Calculated properties

| compound | symmetry | case | experiment | method | remark | result |
|---|---|---|---|---|---|---|
| Mg₆Ir | Cmcm, No. 63 | neutral interstitial carbon atom (Cᵢ), 42 atoms per supercell | - | HSE06 | - | density of states within about 0.4 eV of the Fermi energy 0.355 states/eV per atom |
| Cd₃Zn₂S₃Se₂ | Imm2, No. 44 | - | - | r²SCAN | - | E_f -0.83 eV per atom |
| PtNi₃Al₄ | I4/mmm, No. 139 | cadmium replacing aluminum (CdAl), 1/16 substitution | - | HSE06 | - | density of states within about 0.4 eV of the Fermi energy 0.328 states/eV per atom |
| indium(III) nitride (10-10) | - | film thickness 6.1 Å | - | PBEsol | - | surface formation energy 1.27 J m-2 |
| hexagonal perovskite Ba₅Nb₄O₁₅ | - | - | band gap 3.85 eV (layered perovskite) | DD-RSH-CAM | - | calculated largest Eg near the Fermi energy 5.212 eV; calculated gap between the highest occupied and lowest unoccupied levels 5.212 eV |
| SbSeCl | P6₃mc, No. 186 | ultrathin sheet, 1-layer slab | - | rVV10 | - | energy of cleavage 0.33 J m-2 |
| CaLaSe₂ | P4/mmm, No. 123 | potassium replacing lanthanum (KLa), dopant: K, 25% | - | r²SCAN | - | density of states within about 0.4 eV of the Fermi energy 0.290 states/eV per atom |
| Pd7SnP2 | Fmmm | (110) surface, 5.9 Å film | - | r²SCAN | - | workfunction 4.53 eV |
| Mg₃Cd₃S₂Se₄ | P3m1, No. 156 | - | - | HSE06 | - | calculated largest Eg near the Fermi energy 2.063 eV; calculated gap between the highest occupied and lowest unoccupied levels 2.063 eV |
| Fe₅Co | P4/mmm, No. 123 | copper replacing cobalt (CuCo), 1/4 substitution | - | r²SCAN | doubtful: it includes the strain energy of another functional's geometry | substitution energy E_sub 1.21 eV |
| LaMnSiN | P4/nmm, No. 129 | zinc replacing manganese (ZnMn), 1/8 substitution | - | PBEsol+DMFT | - | max. long-lived d moment (PM state) 1.962 Bohr magnetons; instantaneous d-shell moment (maximum over sites) 2.640 Bohr magnetons |
| CaIn₃Bi₂ (110) | C2/c, No. 15 | film thickness 11.2 Å | - | MS-B86bl | doubtful: it includes the strain energy of another functional's geometry | surface formation energy 0.29 J m-2 |